compound	space group	case	theory	remark	mobility of electrons in the photodiode [cm²/(V s)]	mobility of holes in the photodiode [cm²/(V s)]
zinc-blende GaP	F-43m	-	AMSET (on HSE06's bands)	-	401.5	264.2
BiSbSe3	Pnma	-	AMSET (on r2SCAN's bands)	-	43.9	8.0
sulvanite Cu3NbSe4	#215	wavelength: 355, thickness: 2000, diameter: 80, bias: 5, gap: HSE06, bands: semilocal, electron mobility: 22, hole mobility: 50	a device simulation on DFT inputs	with an input set by hand	22.0	50.0
Ce3GeO8	#121	-	AMSET (on r2SCAN's bands)	-	0.2	7.4
AgZn2BO4	#121	wavelength: 280, thickness: 2000, diameter: 50, bias: 3, gap: HSE06, bands: semilocal	AMSET (on r2SCAN's bands)	-	145.6	9.3
CaGa2S4	#66	-	AMSET (on r2SCAN's bands)	-	41.9	18.5
BaCu2O2	#141	-	AMSET (on r2SCAN's bands)	-	32.2	3.9
irarsite (IrAsS)	P213	wavelength: 405, thickness: 2000, diameter: 20, bias: 3, gap: HSE06, bands: semilocal	AMSET (on r2SCAN's bands)	-	211.0	187.2